DFT results

compound, system, method, remark, ε(+2/+1) − E_VBM (monoclinic HfO₂) [eV], ε(-1/-2) − E_VBM (monoclinic HfO₂) [eV]
O vacancy with added H and F near the interface of monoclinic HfO2(001) on amorphous SiO2, 0.2 Å into the monoclinic HfO2 from interface 1, r2SCAN, one site in one model; a metastable level in HSE06; includes a wider rearrangement of the stack; the same calculation in HSE06 missed its lab check, 4.01, 4.36